compound & system & theory & total intrinsic atomic orbital (IAO) charge on the outer waters [e] \\
\hline
[Ce(C$_6$H$_4$O$_2$)$_2$(OH)(H$_2$O)]²⁻ anion in water & roughly trigonal prismatic, doublet, ligand bound by 4 phenolic O; ligand, in any protonation state: catecholate & ωB97M-V/SMD//B3LYP-D4 with 12 explicit outer waters & -0.69 \\
aqueous [Zr(C$_5$H$_8$NO$_2$)(OH)$_3$(H$_2$O)] complex & octahedral, singlet, ligand bound by 1 amine N and 1 carboxyl O; ligand, in any protonation state: L-prolinate & ωB97M-V/SMD//B3LYP-D4 with 12 explicit outer waters & 0.03 \\